DFT results

[HSE06] Y2MgCoO6 in P21/c: theoretical electronic band gap = 2.9 eV
[r²SCAN+U] CoTe6O13 in P-1: O 2p PDOS per atom integrated over occupied states = 5.0, VBM-referenced center of mass of the occupied O 2p partial DOS = -3.20 eV
[r²SCAN+rVV10] Cu2AuF8 in C2/m: volume per atom = 13 A^3/atom
[r2SCAN] Zn4Ga3 in Immm: imaginary dielectric function ε_2 (interband only) at 0.5 eV = 84, imaginary dielectric function ε_2 (interband only) at 0.75 eV = 50, imaginary dielectric function ε_2 (interband only) at 1 eV = 40, imaginary dielectric function ε_2 (interband only) at 1.25 eV = 25, imaginary dielectric function ε_2 (interband only) at 1.5 eV = 26, imaginary dielectric function ε_2 (interband only) at 2 eV = 22
[r2SCAN] Ir3Te4Se2 in C2/m: plasma frequency = 2.01 eV, root-mean-square Fermi velocity = 4.22 ×10⁵ m/s, figure of merit ρ_0λ = 54.8 ×10⁻¹⁶ Ω m², minimum plasma frequency = 1.45 eV, ω_p,max = 2.30 eV, resistivity–mean free path product along the best axis = 43.8 ×10⁻¹⁶ Ω m²
[r2SCAN] Y2Au3Al4Sn in P-4m2: 400–700 nm absorption cross section per volume of a sphere in water in the small-particle limit = 14 μm²/μm³, 700–1350 nm absorption cross section per volume of a sphere in water in the small-particle limit = 6.6 μm²/μm³
[r²SCAN+rVV10] Rb4P2S6 in P21/c: Rb 4p PDOS per atom integrated over occupied states = 6.0, VBM-referenced center of mass of the occupied Rb 4p partial DOS = -10.06 eV, P 3p PDOS per atom integrated over occupied states = 2.9, S 3p PDOS per atom integrated over occupied states = 4.8, VBM-referenced center of mass of the occupied S 3p partial DOS = -1.66 eV
[r²SCAN + spin-orbit coupling] K3ZrS3 in C2/m: spin splitting ΔE_VB = 0.00 meV, valence-band spin-splitting strength α_v = 0.00 eV Å, spin-orbit-induced spin splitting in the conduction band = 0.00 meV, CB spin-splitting coefficient α = 0.00 eV Å